Q: What does r2SCAN ΔSCF give for Ta incorporated on the Ga sublattice in InGaZnO₄ (space group P2/m) (Ga and Zn ordered in rows, charge +2, atom: Ga with 4 O at 1.85 to 1.91 Å, 3.3 Å from the defect) (remark: such values missed their lab check, which had only other elements)?
A: The ΔBE(Ga 2p) vs. defect-free bulk is 0.95 eV, the Ga 2p BE shift due to initial-state effects, relative to the perfect lattice is 0.96 eV and the core-hole screening component of the gallium 2p XPS chemical shift vs. the defect-free crystal is -0.01 eV.

Q: What does PBEsol ΔSCF on r2SCAN geometries give for a pair made of the O vacancy and C incorporated on the O sublattice in monoclinic Ga₂O₃ (charge -2, on the O site with 3 Ga at 1.84 to 1.94 Å and the O site with 4 Ga at 1.87 to 2.07 Å, atom: Ga with 4 O at 1.92 to 2.28 Å and 1 C at 1.93 Å, 1.9 Å from the defect) (remark: such values missed their lab check, which had only other elements)?
A: The Ga 2p XPS chemical shift vs. the equivalent site in the defect-free crystal is -1.26 eV and the Ga 2p XPS chemical shift vs. the mean of all gallium sites in the defect-free crystal is -1.33 eV.

Q: What does r2SCAN ΔSCF give for a Ga atom (neighbours O at 1.84, 1.85 and 1.92 Å; H at 1.58 Å; nearest metal Zn at 3.00 Å; 1.58 Å from the defect) at interstitial H (charge -1; as H on metal; nearest metals Ga at 1.6 Å, Zn at 2.1 Å, Ga at 2.7 Å, Ga at 3.1 Å and Ga at 3.2 Å) in amorphous In-Ga-Zn oxide (In:Ga:Zn = 1:2:1) (remark: not checked against measurements; a learned potential made the glass; usually not the lowest form at this charge; includes a lasting rearrangement of the glass; without the cell's charged background, about 0.2 eV higher per unit of positive charge)?
A: The EB(Ga 2p) − ⟨EB(Ga 2p, defect-free film)⟩ is -0.61 eV.

Q: What does r2SCAN ΔSCF give for a pair made of the N vacancy and As incorporated on the N sublattice in GaN (charge -1, atom: Ga with 2 N at 1.99 Å, 1 As at 2.33 Å and 1 Ga at 2.46 Å, 1.7 Å from the defect) (remark: such values missed their lab check, which had only other elements)?
A: The ΔBE(Ga 2p) vs. defect-free bulk is -0.92 eV, the Ga 2p BE shift due to initial-state effects, relative to the perfect lattice is -0.35 eV and the core-hole screening component of the gallium 2p XPS chemical shift vs. the defect-free crystal is -0.57 eV.

Task: estimate the LAK ΔSCF on r2SCAN geometries result for a Ga atom (with a share of the trapped electrons; neighbours O at 1.84, 1.94, 2.04 and 2.12 Å; nearest metal In at 2.76 Å; 1.73 Å from the defect) at an O vacancy (charge 0; the missing O was bonded to 3 In and 1 Ga; nearest metals Ga at 1.7 Å, In at 2.0 Å, In at 2.5 Å, In at 2.7 Å and In at 3.2 Å) in amorphous In-Ga oxide (In:Ga = 1:1) (remark: not checked against measurements; a learned potential made the glass; it may ionize in a larger cell).
Answer: EB(Ga 2p) − ⟨EB(Ga 2p, defect-free film)⟩ -0.97 eV